Simulation summary

PBEsol predicts that the band of the symmetric Si-C stretch of CH3 bonded to Si (one mode per cell) at the reacting site after the step C-H* + SiMe3(NMe2) → C-SiMe3* + HNMe2 on diamond(111) with one C–H bond at each surface C atom (0.9 nm² per periodic cell) (remark: not checked against measurements; the product may have lower forms) has an IIR per cell (E ⊥ surface) of 5.9 km/mol.

r²SCAN+rVV10 predicts that a 4-layer stack of H-MoTe2 in AbA BcB CaC AbA stacking (sites labeled bottom to top, uppercase for anions, carriers induced equally by top and bottom gates, Fermi-Dirac occupations at 300 K, frozen geometry, potential in the vacuum above minus that below, each extrapolated to midway between the highest and lowest atoms) (remark: this method missed its lab check) has an out-of-plane potential step at electron sheet concentration ns = 3×10¹³ cm⁻² of -25.1 mV.

r2SCAN predicts that an O atom (bonded to 2 In and 1 Ga; 3.77 Å from the defect) at an O vacancy holding two H (charge 0; as two H on metals; the missing O was bonded to 2 In, 1 Ga and 1 Zn; nearest metals In at 1.8 Å, Ga at 2.1 Å, Zn at 2.4 Å, In at 2.4 Å and In at 3.4 Å) in amorphous In-Ga-Zn oxide (In:Ga:Zn = 2:3:1) (remark: such values missed their lab check; a learned potential made the glass) has a ¹⁷O quadrupolar coupling constant C_Q of 5.40 MHz and an EFG asymmetry parameter η of 0.42.

rev-vdW-DF2//r²SCAN+rVV10 gives the reaction MoCl5 → MoCl4* + Cl* at a full inhibitor layer of 1-octanethiol (bound by OctSH → C8H17S* + ½ H2; 5.9 per nm²), less one molecule per cell, on bare molybdenum(110) (in-plane cell area 1.54 nm²) (remark: not checked against measurements; the inhibitors move aside, over an unknown barrier; the reference layer relaxed to a lower form; the top may be a constrained point on the way into the layer) a saddle-point energy relative to the isolated reactants of -0.14 eV.

rev-vdW-DF2//r²SCAN+rVV10 predicts that the reaction Hf(MeCp)2Me2 → Hf(MeCp)2Me* + Me* (Hf(MeCp)2Me2 = dimethylbis(methylcyclopentadienyl)hafnium) on a-HfO2 with a surface OH coverage of 6.7 per nm² (in-plane cell area 1.19 nm²) (remark: r2SCAN+rVV10 missed its lab check on barriers; a lower path may exist; crowded by its periodic images; one patch of a glass that a learned potential made; other bonds change too) has an energy barrier with respect to the adsorbed state of 1.52 eV.

HSE06-D3(BJ)//r²SCAN+rVV10 with a ωB97M-V cluster correction predicts that the etch step H(g) → H (on the site's own Si), with the surface's Ge-Si parted (the first reaction of H• near the Si-Si dimer bond of (*Ge)(*Si)(*SiH)SiH; Ge in place of one of the site's Si neighbours) on dimer-reconstructed Si(100)-(2×1) surface with each dimer atom capped by one H (1.18 nm² slab cell) (remark: not checked against measurements) has a reaction energy relative to the separated reactants of -1.14 eV.

PBE0-D3(BJ)//ωB97X-D3(BJ) predicts that gaseous Nb(SH)3 (name: tris(sulfanyl)niobium) (remark: not checked against measurements) has a vertical photodetachment energy of the anion in its rearranged form of 2.50 eV.

r²SCAN+rVV10 gives atomic H adsorbed on fluorinated rutile SnO2(110), with 4.7 terminal F and 4.7 bridging F per nm² (surface concentration 0.78E14 cm-2) (remark: a self-trapped state could be lower; the gap nearly closes, so it's sensitive to the cell and method) a change in nonlocal dispersion energy on adsorption of -0.02 eV, a change in zero-point energy upon adsorption of 0.23 eV and a largest harmonic wavenumber of the adsorbed species of 1382 cm⁻¹.

r2SCAN predicts that In-substituted AlN (layered hexagonal, no buckling allowed, 16.7 cation% In in total, packed plane by plane into adjoining basal planes) (fully relaxed Al40In8N48 supercell) (remark: not checked against measurements) has an energy referenced to the wurtzite polymorph of 331.5 meV per formula unit.

r²SCAN-D4//PBE0-D3(BJ) gives the gas-phase reaction Sn(OMe)2 → SnH(OMe) + HCHO (remark: not checked against measurements; the saddle lies below the separated products) a one-step activation enthalpy at 298 K of 148.1 kJ mol⁻¹.

r²SCAN+rVV10 predicts that a 4-layer stack of MoSe2 in AbA BcB CaC AbA stacking (sites lettered from the bottom, anions in capitals, in an applied vertical field D/ε0, positive upward, atoms held fixed, steps are vacuum above minus below, without the applied field's own drop) (remark: not checked against measurements) has a potential step ΔV under a vertical field of 2 V/nm of 4321.5 mV.

DD-r²SCAN gives a Co substitutional on Si in 4H-silicon carbide (at a hexagonal (h) Si lattice site, total spin moment 4 μB in the -1 charge state and 3 μB in the -2 charge state) (remark: the spin is unsure) a ΔQ (-1/-2) of 0.49 amu^½ Å and a maximum ionic displacement between the -1 and -2 charge states of 0.04 Å.

RPBE on rescaled r²SCAN geometries gives a freestanding 0.43 nm (0001) film of TaN (tantalum nitride) [#187] (conduction along [11-20] at 300 K, 3 layers of atoms, each face ending in tantalum) (remark: not checked against measurements; functionals differ widely on its moments) a G_ball/W (ΔEF = -0.2 eV) of 9.87 G₀/nm, a G_ball/W (ΔEF = -0.1 eV) of 9.06 G₀/nm, a G_ball/W (ΔEF = +0.1 eV) of 5.93 G₀/nm and a G_ball/W (ΔEF = +0.2 eV) of 4.73 G₀/nm.

PBEsol with a finer k-mesh on r²SCAN+rVV10 geometries predicts that a wurtzite Al0.67Sc0.33N(0001) film sandwiched between two Mo(110) electrodes under short-circuit boundary conditions (6-cation-layer monodomain film, minority cations ordered in zigzag chains, sharp interfaces, bcc Mo electrodes strained to the film lattice) (remark: the same calculation in HSE06 missed its lab check; the film is so thin that its interfaces distort its middle) has a Schottky barrier for electrons ΦBn (P away from the contact) of 0.69 eV, an electron Schottky barrier height with polarization pointing toward the interface of 1.15 eV, a hole Schottky barrier height with polarization pointing away from the interface of 2.10 eV and a Φp (P pointing toward the interface) of 1.64 eV.

HSE06 predicts that O vacancy in amorphous In–Ga–Zn–O with a cation ratio In:Ga:Zn of 1:2:1 (171-atom supercell, sample 7) (remark: a learned potential made the glass; not checked against measurements) has an activation energy for long-range migration out of the deepest trap site, charge +2 of 1.87 eV.

scalar-relativistic r²SCAN predicts that an isolated pair of neutral Co and In atoms (lowest electronic state found, the interaction energy over the bare nuclei's repulsion) (remark: not checked against measurements; r2SCAN's free Co atom has a configuration that isn't the lowest in CCSD(T)) has a ratio of the interatomic potential to the unscreened nuclear Coulomb repulsion at 1.6 Å of 0.000803, a ratio of the interatomic potential to the unscreened nuclear Coulomb repulsion at 1.8 Å of 0.000265, a ratio of the interatomic potential to the unscreened nuclear Coulomb repulsion at 2 Å of -1.17e-05 and a ratio of the interatomic potential to the unscreened nuclear Coulomb repulsion at 2.2 Å of -0.000172.